First-principles data

| Crystal | Symmetry | Case | Method | Remark | Result |
|---|---|---|---|---|---|
| monoclinic ZrS2 (zirconium disulphide) | P21/c | (010) facet, 12.7 Å thick | vdW-DF-cx | doubtful: it includes the strain energy of another functional's geometry | surface energy 1.2 J/m2 |
| trigonal ordered In0.75Ga0.25Se0.75S0.25 | P3m1 | As substitutional on S (As_S), -3% biaxial strain in the (0001) plane (indexed on the ordered cell), 1 in 4 | LDA | doubtful: it includes the strain energy of another functional's geometry | substitution energy 1.9 eV |
| SnGeN2 | Ima2 | (010) surface, 3.9 Å film | PBE0@PBE | - | electron affinity 3.2 eV |
| hexagonal Y3Cs3N2 | P-62m | S substitutional on N (S_N), substituted fraction x = 1/6 | PBE | - | density of states within about 0.4 eV of the Fermi level 1.058 states/eV per atom |